Formula; Case; Method; Remark; Result
a-Si3N4 with 4.3 NH2/nm² and 4.3 NH/nm²; "tetrakis(dimethylamido)hafnium adsorbed on a full inhibitor layer of trichloro(propyl)silane (bound by Si(nPr)Cl3 + H* → SiC3H7Cl2* + HCl; 2.6 per nm²), 1.16 nm² cell"; transition-state theory on ωB97M-V//r2SCAN+rVV10; "not checked against measurements; one patch of a glass that a learned potential made; the slab has a lower form; with estimated vibrations"; "Arrhenius parameter Ea of molecular desorption at 250 °C 0.82 eV; decadic logarithm of the molecular desorption rate constant in s⁻¹ at 150 °C 9.3; decadic logarithm of the molecular desorption rate constant in s⁻¹ at 250 °C 11.2; decadic logarithm of the molecular desorption rate constant in s⁻¹ at 350 °C 12.4"
clean W(110); "tetrakis(dimethylamido)hafnium adsorbed on a full inhibitor layer of butanoic acid (bound by nPrCOOH → C4H7O* + O* + ½ H2; 4.0 per nm²), less one molecule per cell,, 1.48 nm² cell"; transition-state theory on optB88-vdW//r2SCAN+rVV10; "not checked against measurements; with estimated vibrations"; "Arrhenius parameter Ea of molecular desorption at 250 °C 1.41 eV; decadic logarithm of the molecular desorption rate constant in s⁻¹ at 150 °C 2.3; decadic logarithm of the molecular desorption rate constant in s⁻¹ at 250 °C 5.5; decadic logarithm of the molecular desorption rate constant in s⁻¹ at 350 °C 7.7"
amorphous HfO2 surface bearing 6.7 OH groups per nm²; pentakis(dimethylamido)tantalum adsorbed, 1.19 nm² cell; transition-state theory on ωB97M-V//r2SCAN+rVV10; "not checked against measurements; a lower, reacted state exists; one patch of a glass that a learned potential made"; "Arrhenius parameter Ea of molecular desorption at 250 °C 1.28 eV; decadic logarithm of the molecular desorption rate constant in s⁻¹ at 150 °C 4.9; decadic logarithm of the molecular desorption rate constant in s⁻¹ at 250 °C 7.9; decadic logarithm of the molecular desorption rate constant in s⁻¹ at 350 °C 9.8; decadic logarithm of the molecular desorption rate constant in s⁻¹ at 450 °C 11.2"
SiOCH model surface of methylated a-SiO2 (2.8 Si-CH3/nm², 1.4 OH/nm²); phenylphosphonic acid adsorbed, 1.45 nm² cell; transition-state theory on ωB97M-V//r2SCAN+rVV10; "not checked against measurements; one patch of a glass that a learned potential made; the slab may have a lower form"; "Arrhenius parameter Ea of molecular desorption at 250 °C 1.38 eV; decadic logarithm of the molecular desorption rate constant in s⁻¹ at 150 °C 2.8; decadic logarithm of the molecular desorption rate constant in s⁻¹ at 250 °C 6.0; decadic logarithm of the molecular desorption rate constant in s⁻¹ at 350 °C 8.1; decadic logarithm of the molecular desorption rate constant in s⁻¹ at 450 °C 9.6"
amorphous Al2O3 surface bearing 7.2 OH groups per nm²; pyrrole adsorbed, 1.11 nm² cell; transition-state theory on r2SCAN+rVV10; "not checked against measurements; includes a surface proton's move; one patch of a glass that a learned potential made; the slab has a lower form"; "Arrhenius parameter Ea of molecular desorption at 250 °C 0.88 eV; log10 of the desorption prefactor of the molecularly adsorbed species in s⁻¹ at 250 °C 16.6; decadic logarithm of the molecular desorption rate constant in s⁻¹ at 150 °C 6.1; decadic logarithm of the molecular desorption rate constant in s⁻¹ at 250 °C 8.1; decadic logarithm of the molecular desorption rate constant in s⁻¹ at 350 °C 9.5; decadic logarithm of the molecular desorption rate constant in s⁻¹ at 450 °C 10.4"
clean Ru(0001); "pentakis(dimethylamido)tantalum adsorbed on a full inhibitor layer of aniline (bound by aniline → C6H6N* + ½ H2; 1.9 per nm²), 1.57 nm² cell"; transition-state theory on r2SCAN+rVV10; "not checked against measurements; with estimated vibrations"; "Arrhenius parameter Ea of molecular desorption at 250 °C 1.03 eV; log10 of the desorption prefactor of the molecularly adsorbed species in s⁻¹ at 250 °C 19.6; decadic logarithm of the molecular desorption rate constant in s⁻¹ at 150 °C 7.3; decadic logarithm of the molecular desorption rate constant in s⁻¹ at 250 °C 9.7; decadic logarithm of the molecular desorption rate constant in s⁻¹ at 350 °C 11.3"
clean TiN(100) surface; (diethylamino)trimethylsilane adsorbed, 1.16 nm² cell; transition-state theory on rev-vdW-DF2//r2SCAN+rVV10; not checked against measurements; "Arrhenius parameter Ea of molecular desorption at 250 °C 0.69 eV; decadic logarithm of the molecular desorption rate constant in s⁻¹ at 150 °C 11.1; decadic logarithm of the molecular desorption rate constant in s⁻¹ at 250 °C 12.7"